RuCpEt(CO)2 adsorbed on bare Ru(0001), coverage 0.99 per nm², reacted: split into RuC8H10O (on Ru) and CO (on Ru), 1 Ru-C bond opened
functional: vdW-DF2
remark: the same calculation in r2SCAN+rVV10 missed its lab check; other products may be lower
adsorption energy with surface reaction, referenced to the gas-phase molecule (exothermic negative): -1.68 eV